At the HSE06 hybrid DFT level, an interstitial O atom near the interface of Al2O3 with GaN(0001) (0.1 Å into the amorphous Al2O3 from interface 2, the N face, (000-1), of GaN against Al2O3, bonded to 3 Al at charge 0, bonded to 3 Al at charge -2, Fermi level at the VBM of GaN, against O2 molecules) (remark: one site in one model; includes a wider rearrangement of the stack; the defect moves or rebonds away from this site; not converged with the cell's size; its depth differs with its charge; not checked against measurements) shows a formation energy, charge state -1 of 2.56 eV and a formation energy, charge state -2 of 3.66 eV. At the rev-vdW-DF2//r2SCAN+rVV10 level, the ligand transfer F* + SiCl2(CH3)2 → Cl* + SiFCl(CH3)2, which hands Cl to a top Sc atom (originally bonded to 5 F) on fivefold site on the (100) surface of ScF3 (in-plane supercell area: 1.62 nm2) (remark: r2SCAN+rVV10 missed its lab check on barriers; a more strongly bound state lies off this path) shows an overall barrier height with desorption, max(Ej − Ei) for state j after state i of 0.69 eV. According to r2SCAN meta-GGA, cleavage along the (210) plane of CoSi2 (cobalt disilicide) (Fm-3m, cubic) (fluorite phase, cleavage between atomic layers spaced by 0.59 Å, one face ending in cobalt and the other in silicon) (remark: r2SCAN probably overstates the clean faces' magnetism) has a largest magnetic moment on any atom after rigid separation by 1.9 Å of 0.62 Bohr magnetons, a largest magnetic moment on any atom after rigid separation by 2.6 Å of 0.87 Bohr magnetons, a largest magnetic moment on any atom after rigid separation by 3.6 Å of 0.84 Bohr magnetons and a largest magnetic moment on any atom after complete rigid separation of 0.83 Bohr magnetons. According to r2SCAN meta-GGA, interstitial H at the Al3Sc(111)/N-terminated wurtzite AlN(000-1) coincidence interface (solute at its lowest-energy site, one per 1.16 nm², with AlN strained 3.2% and 3.2% to fit a 4:13 surface-cell match at 13.9° rotation) (remark: an idealized interface, with no sites tried inside the AlN) has a shortest H-Al distance from the solute of 1.92 Å, a shortest H-N distance from the solute of 2.64 Å, a QTAIM charge of the H solute of -0.94 e and a site volume of the H solute from Voronoi tessellation of 11.1 Å3. According to PBE0-D3(BJ)/SMD//B3LYP-D4, the oxidation of the Si–Ge bond in the SiGe cluster model SiH2(GeH3)-GeH3 by HO2⁻ in water (multistep oxidation in 1 M etchant with 6 extra explicit solvent waters) (remark: this method missed its lab check; ωB97M-V's barriers for Ge and SiGe are far above those from measured etch rates) has an overall free-energy barrier ΔG‡ (25 °C, largest climb from the reactants or any earlier minimum) of 52.7 kJ mol⁻¹ and a log10 of the Eyring rate constant per bond (s⁻¹) at 25 °C and 1 M etchant of 3.6. At the harmonic transition-state theory on optB88-vdW//rev-vdW-DF2 level, the surface reaction RhCl(PF3)2_ads → Rh(PF3)2_ads + Cl_ads on Rh(111) with 15.9 × 10¹⁴ cm⁻² of preadsorbed Zn (periodic surface cell of 1.57 square nanometres) (remark: the same calculation in rev-vdW-DF2 missed its lab check on clean surfaces' barriers; may be too fast, as any rise to the separated fragments isn't counted) shows a log10 of the reactive sticking probability at 300 °C of 0.0. At the r2SCAN meta-GGA level, an Al_i center in AlN (aluminium nitride) (net magnetization 0 μB (q = +3), 1 μB (q = +2), metastable geometry for q = +2) (remark: one charge is never the lowest (negative U); such values missed their lab check) shows a lattice relaxation energy in charge state +3, starting from the relaxed structure of charge state +2 of 1.66 eV. According to rev-vdW-DF2, an ordered monolayer of the carboxylic acid C7H6O2 (R-COOH → RCOO* + H*, R = phenyl, H* on a surface anion) on bare rutile SnO2(110) (3.11 molecules per nm², 2 per cell) (remark: this kind of calculation missed its lab check; sensitive to the slab's thickness; such changes were mostly too negative) has a vacuum level shift ΔE_vac on coating, excluding band bending of -2.22 eV. According to B3LYP-D4/C-PCM, the fifth transition state in the aqueous cleavage of the W-O bond of WO2(OH)-OWO2OH (a cluster model of WO3) by H2O2 (keeping its O-O bond) (3 further explicit waters, etchant at 1 mol/L, a path on which the metal first binds the new group; at this point: W-O breaks) has a d(W–O) for the bond to the leaving group of 3.104 Å and an imaginary frequency (absolute value) of 68 cm-1. At the RPBE level, BeO (beryllium monoxide) (P63mc, hexagonal) (WZ, [10-10] tension, other σij = 0) (remark: not checked against measurements) shows an engineering strain at the peak of the tensile stress–strain curve of 12.5 %. According to rev-vdW-DF2, gaseous LaC14H19O, the monomer of La2(OtBu)2(C5H5)4 (from the P21/c crystal, 2 f.u. per primitive cell, hypothetical, assumed isostructural with the Er analogue) has a net dipole moment of 1.58 D. According to LAK on r2SCAN geometries, an O atom (bonded to 1 In, 1 Ga and 1 Zn; 3.24 Å from the defect) at interstitial H (charge -1; as H on metal; nearest metals Zn at 1.6 Å, Zn at 1.8 Å, Zn at 2.6 Å, Ga at 2.9 Å and Ga at 3.4 Å) in amorphous oxide with a metal composition of In:Ga:Zn = 1:3:6 (remark: such values missed their lab check; a learned potential made the glass; usually not the lowest form at this charge; includes a lasting rearrangement of the glass) has a nuclear quadrupole coupling constant C_Q of ¹⁷O of 3.80 MHz. According to HSE06 on r2SCAN geometries, an O atom (bonded to 1 In and 2 Ga; 2.38 Å from the defect) at an O vacancy holding one H (charge -1; as H on metal; the missing O was bonded to 1 In and 2 Ga; nearest metals Ga at 1.7 Å, In at 1.8 Å, Ga at 2.2 Å, Ga at 3.2 Å and Ga at 3.3 Å) in amorphous In-Ga-O with In:Ga = 1:5 (remark: such values missed their lab check; a learned potential made the glass; metals trap two of the electrons, and in HSE06 such forms are almost never as stable as charge +1) has a nuclear quadrupole coupling constant C_Q of ¹⁷O of 5.30 MHz. At the r2SCAN+rVV10 level, a shorted capacitor of tetragonal (P4mm) BaTiO3 (001) between Pt(001) electrodes (17 cation planes thick, ending in BaO, fcc Pt strained to fit the film, abrupt single-domain model, with Pb in place of all the outermost cations at its top interface, polarized toward the top interface, planes counted from the interface that the polarization points away from) (remark: not checked against measurements) shows an average Bader charge of the cations in cation plane 1 of 1.50 e, an average Bader charge of the cations in cation plane 2 of 2.27 e, an average Bader charge of the cations in cation plane 3 of 1.56 e, an average Bader charge of the cations in cation plane 4 of 2.29 e, an average Bader charge of the cations in cation plane 5 of 1.56 e and an average Bader charge of the cations in cation plane 6 of 2.29 e. According to rev-vdW-DF2, the band of the Ir-H stretch of IrH bonded to 9 Ir (one mode per cell) at the reacting site after the step Pt(MeCp)Me3 → C9H15Pt* + H* (Pt(MeCp)Me3 dissociates at a C-H bond of the ring's methyl) on bare Ir(111) (1.0 nm² cell) (remark: such values missed their lab check in r2SCAN+rVV10; the product may have lower forms) has a ν̃_harm of 2113 cm-1. According to r2SCAN ΔSCF on r2SCAN+rVV10 geometries, an O atom (bonded to H and O; donating an H bond to O) of intact adsorbed H2O2 on pristine (101) facet of anatase TiO2 (surface coverage 0.86 nm⁻²) (remark: less sure, as electrons probably drifted into a level that the hole pulls down) has a binding energy Eb of the oxygen 1s level with respect to the vacuum level of the surface without adsorbates (calibrated to one measured line) of 539.02 eV, an oxygen 1s core-electron binding energy shift (ΔCEBE) from the same level in the substrate of 3.44 eV and a final-state relaxation term in BE(O 1s) − BE(substrate O 1s) of 2.02 eV.